DFT results

We ran GGA-PBEsol on Nb5TaIr2 [#115] and found that its elastic stiffness c33 is 467.9 GPa, its elastic stiffness c44 is 85.42 GPa, its isotropic Poisson ratio (VRH) is 0.300, its longitudinal acoustic velocity (polycrystalline average) is 5.542 km s⁻¹, its transverse sound velocity v_t of the polycrystalline aggregate is 2.964 km s⁻¹ and its Debye characteristic temperature from elastic data is 385.5 K. When CdZnPb2Bi4 [#82] is calculated with GGA-PBEsol, the elastic stiffness c33 is 46.49 GPa, the elastic stiffness c44 is 14.35 GPa, the isotropic Poisson ratio (VRH) is 0.367, the longitudinal acoustic velocity (polycrystalline average) is 2.500 km s⁻¹, the transverse sound velocity v_t of the polycrystalline aggregate is 1.146 km s⁻¹ and the Debye characteristic temperature from elastic data is 115.2 K. When CaZn3O4 [#166] is calculated with GGA-PBEsol, the elastic stiffness c33 is 263.0 GPa, the elastic stiffness c44 is 56.37 GPa, the isotropic Poisson ratio (VRH) is 0.341, the longitudinal acoustic velocity (polycrystalline average) is 6.401 km s⁻¹, the transverse sound velocity v_t of the polycrystalline aggregate is 3.145 km s⁻¹ and the Debye characteristic temperature from elastic data is 478.7 K. When W3Si4 [#139] is calculated with HSE06 hybrid DFT, the elastic stiffness c33 is 525.7 GPa, the elastic stiffness c44 is 234.9 GPa, the isotropic Poisson ratio (VRH) is 0.191, the longitudinal acoustic velocity (polycrystalline average) is 6.718 km s⁻¹, the transverse sound velocity v_t of the polycrystalline aggregate is 4.154 km s⁻¹ and the Debye characteristic temperature from elastic data is 570.3 K.